Calculated properties

Crystal  Symmetry  System  Functional  Remark  Result
Mn2W  C2/m, monoclinic  -  HSE06  -  magnetic moment per atom 2.33 μB per atom
Sn2CN4  Aea2, orthorhombic  under uniaxial strain of -1.2% in the [001] direction  r2SCAN  -  lowest optical-branch frequency at the BZ center (negative for an imaginary mode) 40.46 cm-1; one-third of the trace of the high-frequency dielectric tensor 4.062; polarization-averaged long-wavelength refractive index 2.015
ordered Mg0.75Cd0.25Se  Cmmm, orthorhombic  -  PBEsol  -  lowest optical-branch frequency at the BZ center (negative for an imaginary mode) 56.29 cm-1
NbMoS3Se  P3m1, trigonal  under uniaxial strain of -0.75% in the [11-20] direction  SCAN+rVV10  doubtful: the cell isn't fully relaxed  calculated E_g 0.00 eV
HfPtRhIn  F-43m  -  r2SCAN  without LO-TO splitting  highest Γ-point phonon frequency 160 cm-1
NaScPb2O6  R3, rhombohedral  +0.5% isotropic strain within the (10-10) plane  PBEsol  without LO-TO splitting  highest Γ-point phonon frequency 561 cm-1
4H-Ge  -  P63/mmc before relaxation  Tersoff (force field)  -  total energy with respect to the diamond structure 0.000 meV atom⁻¹
Y2Rh3Ge  R-3m, rhombohedral  -  BEEF-vdW  -  atomic volume 18.2 Å3/atom